Simulation summary

4H-SiC [P63mc], interstitial H, in its lowest form at each charge by r²SCAN (remark: not checked against measurements) → relaxation volume for q = +1, E_F at the VBM 2.1 Å3, ΔV_rel (q = +1, E_F = E_C) 2.5 Å3, slope of defect formation energy vs. (001) biaxial tensile strain, charge state +1, Fermi level at VBM -81 meV/%, rate of change of the formation energy with uniaxial-stress tensile strain along [100], q = +1, Fermi energy at the valence band edge, lowest value over orientations -69 meV/%, strain coefficient of the formation energy (tension positive) for uniaxial loading along [100] with free lateral relaxation, most positive over orientations, charge +1, Fermi level at E_V -14 meV/%
diamond cubic Si [Fd-3m], interstitial C, in its lowest form at each charge by HSE → relaxation volume in charge state 0 7.8 Å3, minimum dE_f/dε over defect orientations for biaxial tensile strain in the (001) plane, charge state 0 -150 meV/%, biaxial strain coefficient of the defect formation energy ((001) plane, tensile positive), highest value over all orientations, charge state 0 119 meV/%, dE_f/dε for uniaxial stress ∥ [110] (ε > 0 in tension, q = 0, min. over orientations) -70 meV/%, maximum ∂E_form/∂ε over orientations, uniaxial tension along [110] with lateral relaxation, charge state 0 105 meV/%